Calculated properties

Crystal, System, Method, Remark, Result
"methyl-terminated amorphous SiO₂ with residual OH (2.8 Si-CH₃ and 1.4 OH per nm²), a model of SiOCH", "reaction O-H* + MoCl5 → O-MoCl4* + HCl at a full inhibitor layer of butylphosphonic acid (bound by BuPO3H2 + OH* → PC4H10O3* + H2O; 0.7 per nm²), 1.45 nm² cell, gas at 10 Pa", transition-state theory on HSE06-D3(BJ)//r2SCAN+rVV10, not checked against measurements; one patch of a glass that a learned potential made; the slab may have a lower form; with estimated vibrations, "log10 of the net rate per site in s⁻¹, ignoring competing reactions (250 °C) -16.5; log10 of the net rate per site in s⁻¹, ignoring competing reactions (400 °C) -12.4; log10 of the net rate per site in s⁻¹, ignoring competing reactions (550 °C) -10.3"
amorphous Si₃N₄ with surface densities of 4.3 NH₂ and 4.3 NH per nm², "reaction Mo(CO)6 → MoC6O6(NH2)* (in which the surface's Si-N bond parts, with what it took from the surface in brackets) at a full inhibitor layer of methanesulfonic acid (bound by MeSO3H + NH2* → CH3SO3* + NH3; 3.4 per nm²), 1.16 nm² cell, gas at 10 Pa", transition-state theory on ωB97M-V//r2SCAN+rVV10, "not checked against measurements; an unconfirmed saddle; its edge-sharing tetrahedra may be unusually reactive; one patch of a glass that a learned potential made; the product can fall back, so it assumes a further step that takes 1 s; the slab has a lower form; with estimated vibrations", "log10 of the net rate per site in s⁻¹, ignoring competing reactions (150 °C) -23.0; log10 of the net rate per site in s⁻¹, ignoring competing reactions (250 °C) -18.7; log10 of the net rate per site in s⁻¹, ignoring competing reactions (350 °C) -16.3"
amorphous Al₂O₃ with 7.2 OH/nm², "reaction O-H* + MoO2Cl2 → O-MoO2Cl* + HCl at a full inhibitor layer of aniline (bound by aniline + OH* → C6H6N* + H2O; 4.5 per nm²), 1.11 nm² cell, gas at 10 Pa", transition-state theory on r2SCAN+rVV10, not checked against measurements; an unconfirmed saddle; one patch of a glass that a learned potential made; the slab has a lower form; with estimated vibrations, "log10 of the net rate per site in s⁻¹, ignoring competing reactions (250 °C) -15.9; log10 of the net rate per site in s⁻¹, ignoring competing reactions (400 °C) -12.4; log10 of the net rate per site in s⁻¹, ignoring competing reactions (550 °C) -10.1"
clean ruthenium (0001) surface, "reaction [C2H5S]* + HfCl4 → Cl* + [C2H5S]HfCl3 at a full inhibitor layer of ethanethiol (bound by EtSH → C2H5S* + ½ H2; 6.3 per nm²), less one molecule per cell,, 1.57 nm² cell, gas at 10 Pa", transition-state theory on rev-vdW-DF2//r2SCAN+rVV10, not checked against measurements; no saddle was found; the products lie above the transition state; with estimated vibrations, "log10 of the net rate per site in s⁻¹, ignoring competing reactions (150 °C) -9.2; log10 of the net rate per site in s⁻¹, ignoring competing reactions (250 °C) -6.3; log10 of the net rate per site in s⁻¹, ignoring competing reactions (350 °C) -4.4"